Calculated properties

WCuNi₂ in I4̄m2, no. 119 was studied in r²SCAN, where its volume per atom equals 12 Å³ per atom.

AlB₂P₃ in P3m1, no. 156 was studied in AFQMC, where its cohesive energy of the solid equals 4.681 eV atom⁻¹.

BaCoPtP₂ in I4̄m2, no. 119 was studied in GGA-PBEsol, where its net magnetization equals 0.2 Bohr magnetons per atom.

ordered In₀.₂₅Al₀.₇₅P in R3m, no. 160 (in the InAl₃As₄ lattice) was studied in GW (G0W0@PBEsol), where its calculated VBM–CBM gap equals 2.0 eV.

CoNi3Cu2 in P2/m was studied in r²SCAN, where its volume per atom equals 11 Å³ per atom.

RhNi2Al3 in P-3m1 was studied in LDA, where its E_f equals -0.8 eV atom⁻¹.

CsBe4P3 in P4/mmm (-1% uniaxial strain along [100]) was studied in r²SCAN, where its c lattice constant equals 10.13 Å, its crystal density equals 3.202 g/cm^3, its mean NN distance equals 2.356 Å, its min. Be–1NN distance equals 2.152 Å, its maximum distance from Be to its first-shell neighbors equals 2.815 Å and its mean transverse strain ε_trans equals 0.132 %.

Within GGA-PBEsol, CsZnTlF₄ in I4mm, no. 107 (under uniaxial strain of +2% in the [001] direction) is found to have a volume per atom of 18 Å³ per atom.